Simulation summary

1. In₄CdMgO₈ [#216]: r2SCAN+rVV10 mixing enthalpy with respect to Fd3̄m CdIn₂O₄ and Fd3̄m MgIn₂O₄ 9.471 meV atom⁻¹